Simulation summary

Q: What does SCAN give for a two-dimensional crystal of BiSbSe2Te [R3m] (3 layers)?
A: The EA is 4.87 eV.

Task: estimate the HSE06@PBE result for the (010) surface of Al2GaP2As [Imm2] (11.7 Å film).
Answer: EA 4.04 eV

Q: What does DFT (r2SCAN) give for the (11-20) facet of AlGaAs2 [P3m1] (10.0 Å film)?
A: The EA is 3.88 eV.

Task: estimate the rev-vdW-DF2 result for a two-dimensional crystal of ScGe2SbS5 [P3m1] (2 layers) (remark: doubtful).
Answer: EA 6.62 eV

Task: estimate the PBE+D3 result for the (11-20) surface of SnGe [P3m1] (8.6 Å film, hydrogen-capped).
Answer: EA 3.92 eV

Task: estimate the PBE+D3(BJ) result for a two-dimensional crystal of Ge4H.
Answer: EA 4.37 eV

Q: What does DFT-PBE give for the (100) facet of alpha-PbO2-type titania (11.3 Å film)?
A: The EA is 5.28 eV.
When TiO2 (rutile, P42/mnm) is measured, the electron affinity is 3.9 eV (approximate).

Task: estimate the DFT-PBE result for the (101) facet of BiSc2O4Br [P4/mmm] (7.2 Å film).
Answer: EA 2.56 eV

Task: estimate the DFT-PBE result for the (11-20) facet of TlScS2 [P6_3/mmc] (7.6 Å film).
Answer: EA 2.90 eV

Q: What does DFT-PBEsol give for the (100) facet of lithium calcium silicate [I-42m] (5.0 Å film)?
A: The EA is 3.06 eV.

Q: What does DFT-PBEsol give for the (11-20) facet of Zn2MgO3 [P3m1] (8.1 Å film)?
A: The EA is 3.98 eV.

Q: What does HSE06@PBE give for a sheet of rhombohedral Bi2Te3 [R-3m] (1 layer)?
A: The EA is 4.20 eV.
When Bi2Te3 (R-3m) is measured, the electron affinity is 5.2 eV.

Task: estimate the HSE06@PBE result for the (010) facet of Ge2SiN4 [P2_1/m] (6.1 Å film).
Answer: EA 4.51 eV

Q: What does DFT-PBE give for the (10-10) facet of hexagonal-diamond germanium [P6_3/mmc] (3.5 Å film, hydrogen-capped)?
A: The EA is 3.12 eV.

Q: What does DFT (r2SCAN) give for the (010) facet of AlInN2 [Pna2_1] (10.0 Å film)?
A: The EA is 4.05 eV.

Q: What does hybrid DFT (HSE06) give for a two-dimensional crystal of Bi2Te2Se [R-3m] (3 layers)?
A: The EA is 4.55 eV.